[LAK ΔSCF on r²SCAN geometries] amorphous InGaZnO4 of low density (5.24 g/cm³), O atom (of a hydroxyl; neighbours Zn at 2.20 Å (which has 4 O), In at 2.21 Å (5 O), In at 2.26 Å (5 O); H at 0.975 Å; 0.97 Å from the defect) at interstitial H (charge +1; as a hydroxyl; nearest metals Zn at 2.6 Å, In at 2.6 Å, In at 2.7 Å, Zn at 2.9 Å and Zn at 3.1 Å) (remark: a learned potential made the glass; without the cell's charged background, about 0.2 eV higher per unit of positive charge): core-level O 1s binding-energy shift (relative to its element's mean in the defect-free film) = 2.19 eV